Simulation summary

Task: estimate the optB88-vdW//rev-vdW-DF2 result for the elementary step H2O2_ad → 2 OH_ad on Rh(111) with a Cl precoverage of 6.0 × 10¹⁴ atoms/cm² (periodic surface cell of 1.01 square nanometres) (remark: the same calculation in rev-vdW-DF2 missed its lab check on clean surfaces' barriers; an adsorbed state may be short-lived; the saddle has no imaginary mode on a rigid slab; the saddle is mainly another motion than the bond's breaking).
Answer: activation energy from the adsorbed reactant 0.08 eV

Q: What does r2SCAN+rVV10 give for Cl-substituted TiO2-terminated tetragonal SrTiO3(001), initially bare, with 2.5 O per nm² each swapped for 2 Cl (in-plane supercell area: 1.21 nm2)?
A: The number of cleaved back bonds in the supercell is 0.

Q: What does r2SCAN+rVV10 give for a surface O atom (bonded to 2 Hf, and to Hf of the adsorbate; 0.3 Å below the adsorbate-free surface's top heavy atom) beside intact adsorbed HfCl4 on HfO2(001) (monoclinic, hydroxylated, bridging OH at 7.6 nm⁻²) (0.95 nm⁻² coverage) (remark: partly dissociated, with a bond stretched by over 18%)?
A: The oxygen–hafnium bond length is 2.08 Å and the surface–adsorbate O–Hf bond length is 2.05 Å.

Task: estimate the harmonic transition-state theory on r2SCAN+rVV10//rev-vdW-DF2 result for the reaction Si2Cl6* → SiCl2SiCl3* + Cl* on Si-terminated tetragonal MoSi2(112) precovered with 1.8 C6H6 per nm² (1.65 nm² cell) (remark: the same calculation in rev-vdW-DF2 missed its lab check on clean surfaces' barriers; may be too fast, as any rise to the separated fragments isn't counted).
Answer: 200 °C forward rate constant, log10(k/s⁻¹) 4.6, 300 °C forward rate constant, log10(k/s⁻¹) 5.9, 400 °C forward rate constant, log10(k/s⁻¹) 6.8 and log10 of the reactive uptake coefficient at 300 °C, excluding site blocking by the layer -5.0